Simulation summary

With first-order quasi-harmonic phonons in HSE06 (with r2SCAN's k-mesh correction), we obtain for CaAl2C2 (space group P-3m1) a quasi-harmonic atomic volume at 300 K (HSE06) of 13.06 Å^3/atom and a fraction of the positive contribution to thermal expansion canceled by modes with negative Grüneisen parameters at 300 K (HSE06) of 0.00 %.